Calculated properties

cubic yttrium(III) oxide (No. 206), Y vacancy (V<sub>Y</sub>), charge -2, spin 1/2, on the Y site with 6 O at a mean 2.28 Å, about C1 symmetry, nucleus: Y with 6 O at 2.24 to 2.30 Å, 4.37 Å from the atom with the most spin / HSE06 hybrid DFT (remark: this charge is never the stable one; the isotropic part lacks core polarization) / isotropic HFCC of ⁸⁹Y -1.15 MHz / axial component b of the ⁸⁹Y hyperfine tensor (where A∥ = a + 2b) -0.26 MHz